1. Mg2CdZn3S6 in Cm: DD-RSH-CAM computed largest gap near E_F 4.061 eV, computed HOMO-LUMO gap 4.061 eV
2. YPd₄Au₃ in Pmma, substitutional platinum impurity at the gold site (Pt_Au) (site 2 of 3), substitution level 1/12: r2SCAN+rVV10+SOC DOS near E_F (about ±0.4 eV) 0.364 states/eV per atom